{"formula": "free-standing ZrO2 slab (parent phase: monoclinic P21/c, orientation: (001), cation layers: 6)", "case": "substitutional NH on O sites, 1 per side per 27 Å² cell", "xc": "r²SCAN+rVV10", "remark": "the same calculation in HSE06 missed its lab check; sensitive to the arrangement of H; the k-mesh can miss a band edge", "ionization energy (IE) from the bulk VBM to the mean vacuum level of the two faces [eV]": 6.65}